{"formula": "orthorhombic Mn2Ni (001) surface", "sg": "Pnma", "xc": "r2SCAN meta-GGA", "E_vac − E_F [eV]": 3.56}